Simulation summary

1. B1 MgO, boron–boron complex (BMg–BMg), charge 0, C2 symmetry, local vibrational mode: the 5th highest of 6: r2SCAN (remark: the structure may be metastable in r2SCAN; may lie within the host's longitudinal optical band) angle of the motion from a ⟨110⟩ direction (for one of the defect's two B) 15 degrees